First-principles data

## Ag2GaAlSe4 (space group I-4)
DFT-PBEsol results
average electron effective mass: 0.08 m₀